First-principles data

At the hybrid DFT (HSE06) level, MgCd₂HgS₄ in P3m1, #156 (cell parameters taken from MgCd₂HgSe₄) shows a mean distance to the nearest neighbour of 2.628 Å and a mean distance from the S site to its 4 nearest neighbours of 2.645 Å.
According to DFT (r2SCAN), Ta₆Mo in I4/mmm, #139 (-4.5% biaxial strain parallel to (110), zero out-of-plane strain) has a mean distance to the nearest neighbour of 2.703 Å, a shortest distance from Mo to its first shell of neighbours of 2.679 Å and a longest distance from Mo to its first shell of neighbours of 2.765 Å.
At the r²SCAN+rVV10 level, W₂Se₃I₂Br₂ in P1, #1 (remark: doubtful: the cells may differ in a second way, such as a distortion that only some of them made, so their differences needn't come from the stated change) shows a mean distance to the nearest neighbour of 2.530 Å and a mean distance from the Se site to its 2 nearest neighbours of 2.460 Å.
According to DFT (r2SCAN), Y₈Pd in P-62m, #189 (-2.4% biaxial strain parallel to (0001), zero out-of-plane strain) has a mean distance to the nearest neighbour of 3.142 Å, a shortest distance from Y to its first shell of neighbours of 2.895 Å and a longest distance from Y to its first shell of neighbours of 3.745 Å.
According to DFT (r2SCAN), Pt₉AuSn₂ in P4/mmm, #123 (+3% biaxial strain parallel to (001), zero out-of-plane strain) has a mean distance to the nearest neighbour of 2.844 Å, a shortest distance from Sn to its first shell of neighbours of 2.816 Å and a longest distance from Sn to its first shell of neighbours of 2.940 Å.
At the DFT (PBEsol) level, AgCo₄Ni₃ in P3m1, #156 (-2.25% biaxial strain parallel to (0001), zero out-of-plane strain) shows a mean distance to the nearest neighbour of 2.422 Å, a shortest distance from Ag to its first shell of neighbours of 2.464 Å and a longest distance from Ag to its first shell of neighbours of 2.703 Å.
At the hybrid DFT (HSE06) level, Tl₂CuAuI₆ in I4/mmm, #139 (cell parameters taken from Cs₂CuAuI₆) shows a mean distance to the nearest neighbour of 2.911 Å and a mean distance from the Tl site to its 12 nearest neighbours of 4.268 Å.
According to DFT (r2SCAN), Ti₃C₂Si in P6₃/mmc, #194 (applied [11-20]–[0001] shear of +1.5%) has a mean distance to the nearest neighbour of 2.196 Å, a shortest distance from C to its first shell of neighbours of 2.082 Å and a longest distance from C to its first shell of neighbours of 2.196 Å.
According to DFT (r2SCAN), Sr₂Ti₂As₂OF₂ in I4/mmm, #139 (cell parameters taken from Sr₂Ti₂Sb₂OF₂) has a mean distance to the nearest neighbour of 2.427 Å and a mean distance from the As site to its 4 nearest neighbours of 2.751 Å.
At the DFT (PBEsol) level, MgV₂O₄ in Fd-3m, #227 (cell parameters taken from MgCo₂O₄) shows a mean distance to the nearest neighbour of 1.886 Å and a mean distance from the V site to its 6 nearest neighbours of 1.955 Å.
According to hybrid DFT (HSE06), WO3 in Pm-3m (+4.5% shear strain between [110] and [001]) has a mean distance to the nearest neighbour of 1.895 Å, a shortest distance from O to its first shell of neighbours of 1.895 Å and a longest distance from O to its first shell of neighbours of 1.895 Å.
According to DFT (PBEsol), SrMnZnAs in P4/nmm (on the lattice of SrMnZnP) has a mean distance to the nearest neighbour of 2.589 Å and a mean distance from the As site to its 4 nearest neighbours of 2.366 Å.
According to DFT (r2SCAN), LaCoC₂ in P4/nmm, #129 (cell parameters taken from ScCoC₂) has a mean distance to the nearest neighbour of 1.777 Å and a mean distance from the La site to its 5 nearest neighbours of 2.387 Å.
At the DFT (r2SCAN) level, Hg₅ZnSe₅Te in Pmm2, #25 (cell parameters taken from Cd₅ZnSe₅Te) shows a mean distance to the nearest neighbour of 2.631 Å and a mean distance from the Hg site to its 4 nearest neighbours of 2.676 Å.
At the DFT (r2SCAN) level, Pt6AgAu in P4/mmm (+3% biaxial strain in the (001) plane, other dimensions held) shows a mean distance to the nearest neighbour of 2.850 Å, a shortest distance from Pt to its first shell of neighbours of 2.847 Å and a longest distance from Pt to its first shell of neighbours of 2.903 Å.
At the hybrid DFT (HSE06) level, LiCdInSe₃ in Cm, #8 (+3% biaxial strain parallel to (010), zero out-of-plane strain) shows a mean distance to the nearest neighbour of 2.609 Å, a shortest distance from Cd to its first shell of neighbours of 2.655 Å and a longest distance from Cd to its first shell of neighbours of 2.757 Å.
At the r²SCAN+D3(BJ) level, ZrTeFI in R3m (on the lattice of ZrTeHI) shows a mean distance to the nearest neighbour of 2.575 Å and a mean distance from the F site to its 3 nearest neighbours of 2.178 Å.
At the DFT (r2SCAN) level, HfNiGa in P-62m, #189 (+3% biaxial strain parallel to (0001), zero out-of-plane strain) shows a mean distance to the nearest neighbour of 2.603 Å, a shortest distance from Ni to its first shell of neighbours of 2.498 Å and a longest distance from Ni to its first shell of neighbours of 2.807 Å.
According to DFT (r2SCAN), Ta₇Co₆ in R-3m, #166 (+1% biaxial strain parallel to (0001), zero out-of-plane strain) has a mean distance to the nearest neighbour of 2.555 Å, a shortest distance from Co to its first shell of neighbours of 2.434 Å and a longest distance from Co to its first shell of neighbours of 3.037 Å.
At the DFT (PBEsol) level, PbNiBiF in P4/nmm, #129 (+1.5% [001] uniaxial strain, lateral dimensions fixed) shows a mean distance to the nearest neighbour of 2.563 Å, a shortest distance from Pb to its first shell of neighbours of 2.526 Å and a longest distance from Pb to its first shell of neighbours of 2.526 Å.
According to HSE06+D3, elemental nitrogen in R-3c, #167 (pressure: 1 GPa) has a mean distance to the nearest neighbour of 1.102 Å, a shortest distance from N to its first shell of neighbours of 1.101 Å and a longest distance from N to its first shell of neighbours of 1.102 Å.
At the DFT (PBEsol) level, MnFePtNi5 in Amm2 (+3% uniaxial strain along [100], other dimensions held) shows a mean distance to the nearest neighbour of 2.477 Å, a shortest distance from Pt to its first shell of neighbours of 2.516 Å and a longest distance from Pt to its first shell of neighbours of 2.616 Å.
According to DFT (r2SCAN), Al₃NiS₆ in R-3, #148 (cell parameters taken from V₃NiS₆) has a mean distance to the nearest neighbour of 2.343 Å and a mean distance from the Al site to its 6 nearest neighbours of 2.373 Å.
According to DFT (r2SCAN), cadmium orthogermanate in I4/mmm, #139 (cell parameters taken from Pb₂GeO₄) has a mean distance to the nearest neighbour of 2.125 Å and a mean distance from the Cd site to its 9 nearest neighbours of 2.693 Å.
According to DFT (r2SCAN), W₄IrPt₃ in Fmm2, #42 (+1.6% [010] uniaxial strain, lateral dimensions fixed) has a mean distance to the nearest neighbour of 2.746 Å, a shortest distance from W to its first shell of neighbours of 2.744 Å and a longest distance from W to its first shell of neighbours of 2.841 Å.
At the hybrid DFT (HSE06) level, MgCd₂Hg₂Te₅ in Imm2, #44 (+4.5% biaxial strain parallel to (001), zero out-of-plane strain) shows a mean distance to the nearest neighbour of 2.914 Å, a shortest distance from Mg to its first shell of neighbours of 2.888 Å and a longest distance from Mg to its first shell of neighbours of 2.891 Å.
According to hybrid DFT (HSE06), GaAl₃P₃As in R3m, #160 (cell parameters taken from GaAl₃P₃Sb) has a mean distance to the nearest neighbour of 2.436 Å and a mean distance from the As site to its 4 nearest neighbours of 2.483 Å.
At the DFT (r2SCAN) level, Al₃Te₂Se₂ in C2/m, #12 (+1.5% biaxial strain parallel to (100), zero out-of-plane strain) shows a mean distance to the nearest neighbour of 2.616 Å, a shortest distance from Al to its first shell of neighbours of 2.539 Å and a longest distance from Al to its first shell of neighbours of 2.990 Å.
According to r²SCAN+D3(BJ), Pd₃TeSe₅ in R3, #146 (cell parameters taken from Pt₃TeSe₅) has a mean distance to the nearest neighbour of 2.547 Å and a mean distance from the Pd site to its 6 nearest neighbours of 2.558 Å.
At the DFT (r2SCAN) level, HfTa₂CrC₃ in R3m, #160 (cell parameters taken from HfTa₂NbC₃) shows a mean distance to the nearest neighbour of 2.183 Å and a mean distance from the Cr site to its 3 nearest neighbours of 2.031 Å.
According to DFT (r2SCAN), Cd₂Sn₂STe₃ in P4mm, #99 (cell parameters taken from Pb₂Sn₂STe₃) has a mean distance to the nearest neighbour of 2.866 Å and a mean distance from the Cd site to its 6 nearest neighbours of 3.222 Å.
According to DFT (r2SCAN), Ag₈Ni in I4/mmm, #139 (+3% biaxial strain parallel to (001), zero out-of-plane strain) has a mean distance to the nearest neighbour of 2.853 Å, a shortest distance from Ag to its first shell of neighbours of 2.839 Å and a longest distance from Ag to its first shell of neighbours of 3.047 Å.